Calculated properties

1. SnSi5C6 (C222), N substituting for C (next to 4 Si), 1 in 12: GFN1-xTB (tight binding) calculated widest gap in the density of states around E_F 1.888 eV, calculated E_LUMO − E_HOMO 0.000 eV
2. monoclinic ordered AlP0.8Sb0.2 (Cm): WC calculated widest gap in the density of states around E_F 0.616 eV, calculated E_LUMO − E_HOMO 0.616 eV
3. tetragonal Cs2NaFeBr6 (I4/mmm): MS-B86bl (remark: not the ground state) calculated widest gap in the density of states around E_F 1.168 eV, calculated E_LUMO − E_HOMO 1.168 eV
4. orthorhombic CuTa2O6 (copper(II) tantalate) (Immm): HSE06 (remark: doubtful) calculated widest gap in the density of states around E_F 3.017 eV; vs lab value: CuTa2O6 (phase not stated): band gap 2.4 eV (approximate)
5. rhombohedral AuAlS2 (R-3m): LDA calculated widest gap in the density of states around E_F 1.815 eV, calculated E_LUMO − E_HOMO 1.815 eV
6. tetragonal BaSr2AlO4F (I4/mcm), In(Sr), 1 out of 8: HSE06 calculated widest gap in the density of states around E_F 2.814 eV, calculated E_LUMO − E_HOMO 1.298 eV, M_tot per cell 1 Bohr magnetons
7. Cd2Zn3S3Se2 (Imm2), neutral Cd vacancy (next to 4 S), 30-atom cell: PBEsol (remark: doubtful: the moment doesn't fit the electron count, so bands are partly filled on this k-mesh) calculated widest gap in the density of states around E_F 1.287 eV, calculated E_LUMO − E_HOMO 0.000 eV
8. spinel magnesium orthosilicate, Sb(Mg), 1 out of 16: r²SCANh (remark: doubtful) calculated widest gap in the density of states around E_F 1.921 eV; vs lab value: undoped Mg2SiO4 (forsterite, Pnma): band gap 8.7 eV (300 K, normal-incidence specular reflectance)
9. monoclinic Ga3Al3P4Sb2 (Cm), Sb(P)⁰ (site 3 of 4), 36 atoms per supercell: DD-RSH-CAM calculated widest gap in the density of states around E_F 1.447 eV, calculated E_LUMO − E_HOMO 1.447 eV
10. monoclinic ordered Sc0.2In0.4Ga0.4N (Cm): LDA calculated widest gap in the density of states around E_F 1.115 eV, calculated E_LUMO − E_HOMO 1.115 eV
11. wurtzite-stannite Cu2HgSiSe4: HSEsol+SOC calculated widest gap in the density of states around E_F 1.071 eV, calculated E_LUMO − E_HOMO 1.071 eV
12. rhombohedral ordered PbS0.5Te0.5 (R3m), Sn(Pb) (7-fold site), 1 out of 14: WC calculated widest gap in the density of states around E_F 1.009 eV, calculated E_LUMO − E_HOMO 1.009 eV